orthorhombic LaSnBi [Cmcm, no. 63], (021) surface plane by r2SCAN+rVV10 => E_vac − E_F 4.3 eV
Ti4CN [P21/c], (001) surface by DFT-r2SCAN => E_vac − E_F 2.8 eV
orthorhombic TiV₂Mo₃B₄ [Amm2, no. 38], (120) surface plane by DFT-r2SCAN => E_vac − E_F 4.6 eV
C36 MgNi₂, (10-10) surface plane by r2SCAN+rVV10 => E_vac − E_F 4.2 eV
orthorhombic CaAuIn₂ [Cmcm, no. 63], (112) surface plane by DFT-r2SCAN => E_vac − E_F 3.8 eV
cubic NaIr₄Sb₁₂ [Im-3, no. 204], (100) surface plane by DFT-r2SCAN => E_vac − E_F 4.7 eV
trigonal cadmium diarsenide [P-3m1, no. 164], (01-12) surface plane by r2SCAN+D4 => E_vac − E_F 3.9 eV
BaPt2SnBi [P21/m], (103) surface by DFT-r2SCAN => E_vac − E_F 3.6 eV
orthorhombic Sc₂SnO [Pnma, no. 62], (210) surface plane by DFT-r2SCAN => E_vac − E_F 3.7 eV
monoclinic ScTi₅N₆ [C2/m, no. 12], (10-1) surface plane by DFT-r2SCAN => E_vac − E_F 2.6 eV
β-diniobium nitride, (11-21) surface plane by DFT-PBEsol => E_vac − E_F 4.1 eV
hexagonal GdCdSn [P6₃/mmc, no. 194], (11-20) surface plane by DFT-r2SCAN => E_vac − E_F 4.1 eV
cubic SrPtGe [P2₁3, no. 198], (201) surface plane by r2SCAN+rVV10 => E_vac − E_F 3.6 eV
MoSi2-type Zr₂Cu, (100) surface plane by DFT-r2SCAN => E_vac − E_F 3.4 eV
MnB [Cmcm], (111) surface by DFT-r2SCAN => E_vac − E_F 4.8 eV
ScAl2B6 [P6/mmm], (0001) surface by DFT-r2SCAN => E_vac − E_F 4.2 eV